Computed values

crystal; case; functional; remark; average adsorption energy per adsorbate at a coverage of 12.8 nm⁻² (negative if bound) [eV]
an adlayer of CH3 on Ru(0001); 1.02 nm² cell; rev-vdW-DF2; "at best metastable in rev-vdW-DF2; a forced packing, past saturation"; -1.34